crystal  symmetry  system  method  γ_surf [J m⁻²]
tetragonal barium calcium antimonide BaCaSb  P4/nmm  (101) slab, 12.9 Å slab  PET-OMat-S (machine-learned potential)  0.46